DFT results

HSE06 hybrid DFT run on In7GaP8 (F-43m) finished: computed band gap with spin-orbit coupling = 1.37 eV